* CaTi4S8 in C2/m: hybrid DFT (HSE06) calculated energy band gap 0.00 eV
* Ti4OS8Cl6 in C2/c: r²SCAN+rVV10 calculated energy band gap 1.78 eV
* SrRhSb in P21/c: hybrid DFT (HSE06) calculated energy band gap 0.00 eV
* Y5GaBi2 in Pnma: r²SCAN+rVV10 calculated energy band gap 0.00 eV